tetragonal Nb9Ni4Si (I4/mcm) by r²SCAN → spectral width of the hyperbolic regime 0.00 eV, average interband contribution to Im(ε) in the 800–2500 nm range 75
tetragonal La2Pd4AgSb3 (P-4m2) by r²SCAN → lanthanum electric field gradient (V_zz) 1.08 ×10²¹ V/m², EFG asymmetry (La) 0.58, La NQCC (absolute value) 5.40 MHz, La NQR frequency ν_NQR (highest line) 1.11 MHz, silver electric field gradient (V_zz) 7.26 ×10²¹ V/m², EFG asymmetry (Ag) 0.00
C14H11N3O4 (P21) by HSE06 → calculated energy band gap 3.03 eV
tetragonal Sr3Sc2O5Cl2 (I4/mmm) by r2SCAN shifted to the HSE06 gap → refractive index at 589 nm (E ⊥ c) 1.89, real part of the refractive index for E ∥ c at 589 nm 1.88
monoclinic LaYb3S6 (P21/m) by r2SCAN+rVV10 → E_f -2.20 eV per atom
NaBaNpCl6 (P-31c) by HSE06 → calculated energy band gap 3.84 eV
orthorhombic Ga10Si2O19 (Cmc21) by r²SCAN → gallium 4s occupation number per atom 0.5, DOS-weighted average of E − E_VBM over occupied Ga 4s states -6.17 eV, gallium 4p occupation number per atom 0.7, DOS-weighted average of E − E_VBM over occupied Ga 4p states -3.91 eV, silicon 3p occupation number per atom 0.9, DOS-weighted average of E − E_VBM over occupied Si 3p states -5.00 eV
rhombohedral Ni3PdPt3 (R-3) by r²SCAN → ρλ along the worst axis 12.7 ×10⁻¹⁶ Ω m², transport spin polarisation 48 %
monoclinic C7H10N2O5 (P21) by r2SCAN+rVV10 shifted to the HSE06 gap → refractive index (589 nm, nearly ⊥ bc plane) 1.57, refractive index n for 589 nm light polarised at 5° to the c axis 1.75, index of refraction along b at a wavelength of 589 nm 1.78
monoclinic Li3BO3 (P21/c) by r²SCAN → average electron effective mass 0.72 m_0
triclinic Ta4Rh5Ir (P-1) by r²SCAN → avg. Bader vol. (Ta) 13.1 Å^3, avg. Bader vol. (Rh) 16.4 Å^3, avg. Bader vol. (Ir) 18.7 Å^3
rhombohedral BiOF (R-3m) by r²SCAN → E_f -1.91 eV per atom